CH₃CH(CH₃)OH on the Ru(0001) surface at a hexafluoroacetylacetonate precoverage of 1.3 nm⁻², 1.59 nm² cell, hfac: hexafluoroacetylacetonate; rev-vdW-DF2 (remark: this method missed its lab check on clean surfaces; the clean surface's cell may differ in width); change in adsorption energy from the clean surface (positive if weaker) -0.49 eV